DFT results

Task: estimate the transition-state theory on rev-vdW-DF2//r²SCAN+rVV10 result for the reaction O-Si(nPr)Cl2* + H2O → O-Si(nPr)Cl(OH)* + HCl (co-reactant's ligand exchange; following O-H* + Si(nPr)Cl3 → O-Si(nPr)Cl2* + HCl; the grafted Si is bonded to one O of the surface) on amorphous SiO2 surface with an OH density of 4.1 nm⁻² (cell cross-section 1.45 nm² parallel to the surface) (remark: r2SCAN+rVV10 missed its lab check on barriers; a lower path may exist; one patch of a glass that a learned potential made).
Answer: log10 of the reaction rate per free site in s⁻¹ from the gas at 1 Torr and 100 °C -3.8, log10 of the reaction rate per free site in s⁻¹ from the gas at 1 Torr and 200 °C -2.8, log10 of the reaction rate per free site in s⁻¹ from the gas at 1 Torr and 300 °C -2.1, log10 of the reaction rate per free site in s⁻¹ from the gas at 1 Torr and 400 °C -1.6, log10[k(100 °C)/s⁻¹], starting from the adsorbed state 1.0 and log10[k(200 °C)/s⁻¹], starting from the adsorbed state 3.3

Q: What does r2SCAN give for the chlorine-on-oxygen substitutional defect in InGaZnO4 (amorphous, low density, 5.53 g/cm³) (at an O site originally bonded to Zn at 2.07 Å, In at 2.09 Å, In at 2.15 Å, Zn at 2.17 Å, Fermi level at the conduction band minimum, against ½Cl2 and ½O2) (remark: a learned potential made the glass; not checked against measurements; one site in one model)?
A: The defect formation energy, q = +1 is 1.36 eV.

Task: estimate the rev-vdW-DF2 result for AlCl_ads + H_ads → Al_ads + HCl_ads on the (111) surface of iridium (remark: this method missed its lab check; no saddle was found on the path).
Answer: energy barrier of the proposed pathway from the isolated adsorbed reactants 2.17 eV

Q: What does PBE0-D3(BJ) give for the gas-phase reaction MoCl4(NMe2) → MoCl4 + NMe2?
A: The length of the Mo-N bond to the dissociating ligand before dissociation is 1.850 Å, the total WMBO to the leaving ligand is 1.34, the relaxed force constant of the bond that breaks is 455 N/m, the Bader charge of the leaving ligand in the reactant is -0.07 e and the electronic dissociation energy with fragments kept at their geometries in the reactant is 364 kJ/mol.

Q: What does rev-vdW-DF2 give for the reaction MoO2Cl2* + SiH3* → MoO2Cl* + SiH3Cl* on Mo(111) (remark: this method puts whole depositions too far uphill)?
A: The energy of reaction with all species adsorbed separately is 1.41 eV.

Q: What does r²SCAN+rVV10 give for the reaction Ru(dmbd)(CO)3 → Ru(dmbd)(CO)2* + CO* (Ru(dmbd)(CO)3 = tricarbonyl(2,3-dimethylbutadiene)ruthenium) at a full inhibitor layer of ethanol (bound by EtOH → C2H5O* + ½ H2; 6.7 per nm²), less one molecule per cell, on TiN(100) (clean surface) (cell footprint 1.78 nm²)?
A: The transition-state Bader charge of the reacting Ti atom is 1.89 e, the transition-state Bader charge of the reacting N atom is -1.69 e, the transition-state Bader charge of the reacting Ru atom is 0.77 e and the transition-state Bader charge of the reacting C atom is 0.87 e.

Q: What does RPBE on rescaled r²SCAN geometries give for a free-standing 1.19 nm thick (111) film of Au (Fm-3m) (5 atomic layers) (remark: this method missed its lab check on elements' work functions)?
A: The electron work function is 5.02 eV.

Q: What does r²SCAN+rVV10//rev-vdW-DF2 give for SiHF* → SiF* + H* on the Si-terminated C54-TiSi2(111) surface (remark: the same calculation in rev-vdW-DF2 missed its lab check; the surface itself rearranges)?
A: The reaction barrier measured from the adsorbed reactant is 0.60 eV.

Task: estimate the ωB97M-V//PBE0-D3(BJ) result for the gas-phase reaction InCl2(OtBu) → InCl2(OH) + Me2C=CH2 (remark: not checked against measurements).
Answer: ΔH‡_298K for a single step 233.6 kJ/mol, single-step Gibbs free energy barrier at 298 K and 1 bar 228 kJ/mol, single-step Gibbs free energy barrier at 500 K and 1 bar 225 kJ/mol and single-step Gibbs free energy barrier at 700 K and 1 bar 222 kJ/mol

Q: What does r²SCAN+rVV10 give for a free-standing (001) film of 4 cation layers cut from monoclinic (P21/c) ZrO2 (in-plane lattice relaxed, with areas as cut, bare) (remark: not checked against measurements; the film left that phase as it relaxed, and what it became depends on the search)?
A: The slab energy in excess of the bulk crystal divided by the total area of both surfaces is 1.230 J/m2, the ΔE_tot w.r.t. the bulk P21/c phase is 515.2 meV per cation and the magnitude of the vacuum-level step across the film is 0.00 eV.

Task: estimate the rev-vdW-DF2 result for Al(Me-amd)(C2H5)* → Al(Me-amd)* + C2H5* on the Al/Ni-terminated NiAl(110) surface (Me-amd: N,N'-dimethylacetamidinate) (remark: this method missed its lab check).
Answer: reaction barrier measured from the adsorbed reactant 0.85 eV

Q: What does RPBE ΔSCF on r²SCAN+rVV10 geometries give for a C atom (in C5H9N2, which has no bond to the surface; bonded to H, C and N; one of 2 alike) of reacted 1,3-dimethylimidazol-2-ylidene (turned into C5H9N2 (with H from the slab, with no bond to the surface)) on H/Ru(0001) (1 ML, fcc hollow) (adsorption density 0.99 nm⁻²) (remark: not checked against measurements; other products may be lower; the hole is probably overscreened in this small cell; a charge-transfer final state, so the main line may lie higher)?
A: The core-level C 1s binding-energy shift (relative to C bonded to H, C and N in gaseous IMe, after adding the adsorbate-free surface's work function) is 0.42 eV.